compound  space group  experimental value  theory  remark  formation energy [eV/atom]
CrNi2S4  P-1, no. 2  -  HSE06  not the ground state; doubtful: it includes the strain energy of another functional's geometry  -0.57
Sr5SSe4  Immm, no. 71  -  HSE06  -  -2.27
HfCo4Ga3  I4/mmm, no. 139  -  rSCAN  doubtful: it includes the strain energy of another functional's geometry  -0.28
Ca4Bi2O  I4/mmm, no. 139  -  MACE-MPA-0 (machine-learned potential)  -  -1.55
Co2CuSn  Fm-3m, no. 225  -  LDA  -  -0.01
Hf2Ni4ZnGa  P-3m1, no. 164  -  PBEsol  -  -0.54
CrTe5  Cmcm, no. 63  -  SevenNet-l3i5 (machine-learned potential)  doubtful: it includes the strain energy of another functional's geometry  -0.03
IrPt4Al5  P4/mmm, no. 123  -  BLYP  -  -1.00
Lu2NO  R-3m, no. 166  -  SevenNet-l3i5 (machine-learned potential)  -  -2.46
LaAu4Sn  F-43m, no. 216  -  PET-OMat-S (machine-learned potential)  -  -0.49
Y3CuSe6  P-1  -  LDA  doubtful: it includes the strain energy of another functional's geometry  -1.34
Sc3Fe2Cu  P4/mmm, no. 123  -  MS-PBEl  doubtful: it includes the strain energy of another functional's geometry  -0.10
LuNiGa2  Cmcm, no. 63  -  PBEsol  -  -0.68
cubic K3ScF6  Fm-3m  -  WC  -  -3.43
TiCoPtAl  Pmma, no. 51  -  r2SCAN  -  -0.64
Ag2Ir5  I4/mmm, no. 139  -  LDA  doubtful: it includes the strain energy of another functional's geometry  0.14
Au2CdSiSe4  I-42m  -  rSCAN  -  -0.28
MgLaLuO4  Aem2, no. 39  -  r2SCAN  -  -3.47
PdPt2SbTe  P2_1/m, no. 11  -  r2SCAN  -  -0.29
Sr2LiAgP2  Pmm2, no. 25  -  r2SCAN+SOC  doubtful: it includes the strain energy of another functional's geometry  -0.96
TlSbSe2  R-3m, no. 166  -  PET-OMat-S (machine-learned potential)  -  -0.36
zinc-blende TaN  F-43m, no. 216  TaN (phase not stated): formation enthalpy -252.3 kJ/mol (298 K)  TPSS  -  -0.61
C8H6I2N2  Pca2_1, no. 29  -  rev-vdW-DF2  doubtful: it includes the strain energy of another functional's geometry  -0.01
Ca2MgNi4Al3  P-4m2, no. 115  -  r2SCAN  -  -0.33
BiAsTe3  R3m, no. 160  -  PET-OMAD-S+D3(BJ) (machine-learned potential)  -  -0.11
BaW2O6  P-31m  -  MS2  doubtful: it includes the strain energy of another functional's geometry  -2.30
Sc2InAgSe4  P2/m, no. 10  -  SG4  -  -1.06
Co2NiPd  P2_1/m, no. 11  -  vdW-DF-C09  doubtful: it includes the strain energy of another functional's geometry  0.07
Sr8CuN4  R-3m, no. 166  -  r2SCAN  -  -0.60
Ta2WMo5  I4/mmm, no. 139  -  MS-PBEl  -  -0.13
Ta5Mo2  R-3m, no. 166  -  PET-OMat-S (machine-learned potential)  -  -0.11
Nb2Pt2S6TeSe  Cm, no. 8  -  vdW-DF  doubtful: it includes the strain energy of another functional's geometry  -0.61